adsorbed Pd monomer on Si(100)-(2×1) with one H at each end of every surface dimer by transition-state theory on rev-vdW-DF2 with r2SCAN+rVV10's prefactor (remark: the same calculation in r2SCAN+rVV10 missed its lab check on barriers; the adatom is metastable, as it's lower once it enters or rearranges the surface) => jump rate per path in the next-easiest direction after the easiest at 25 °C 4200 s⁻¹, jump rate per path in the next-easiest direction after the easiest at 100 °C 250000 s⁻¹, jump rate per path in the next-easiest direction after the easiest at 250 °C 2.6e+07 s⁻¹, jump rate per path in the next-easiest direction after the easiest at 400 °C 3.5e+08 s⁻¹
individual Mg atom on the (211) surface of Mo by transition-state theory on RPBE with r2SCAN+rVV10's prefactor (remark: the same calculation in r2SCAN+rVV10 missed its lab check on barriers) => jump rate per path in the next-easiest direction after the easiest at 25 °C 3.4e-05 s⁻¹, jump rate per path in the next-easiest direction after the easiest at 100 °C 0.11 s⁻¹, jump rate per path in the next-easiest direction after the easiest at 250 °C 1000 s⁻¹, jump rate per path in the next-easiest direction after the easiest at 400 °C 170000 s⁻¹
individual Pt atom on the (100) surface of W by transition-state theory on r2SCAN+rVV10 (remark: this method missed its lab check on barriers; the slab's magnetism may be an artefact) => jump rate per path in the next-easiest direction after the easiest at 25 °C 0.0015 s⁻¹, jump rate per path in the next-easiest direction after the easiest at 100 °C 1.6 s⁻¹, jump rate per path in the next-easiest direction after the easiest at 250 °C 4300 s⁻¹, jump rate per path in the next-easiest direction after the easiest at 400 °C 350000 s⁻¹
individual Co atom on the (110) surface of Ag by transition-state theory on r2SCAN+rVV10 (remark: this method missed its lab check on barriers; the adatom is metastable, as it's lower once it enters or rearranges the surface) => jump rate per path in the next-easiest direction after the easiest at 25 °C 7.2e-11 s⁻¹, jump rate per path in the next-easiest direction after the easiest at 100 °C 2.6e-06 s⁻¹, jump rate per path in the next-easiest direction after the easiest at 250 °C 0.42 s⁻¹, jump rate per path in the next-easiest direction after the easiest at 400 °C 320 s⁻¹